Calculated properties

formula & case & method & remark & upper edge of the ALD window within the scanned range of 50 to 400 °C [°C] \\
\hline
thermal ALD of Ru on Ru(0001) from Ru(PhEt)(chd), then chd & doses: 10 Pa for 2 s then 100 Pa for 10 s, with 5 s purges, PhEt: ethylbenzene, chd: 1,3-cyclohexadiene & a mean-field microkinetic model on rev-vdW-DF2 (worse than guessing on published processes) & this model missed its lab check; the model has no sink for the precursor's carbon, so any that stays limits growth; no sign that the precursor is stable; rests on which adsorbates are assumed to crowd each other; the film may be impure; by-products leave only because the model's crowding weakens their binding & 50 \\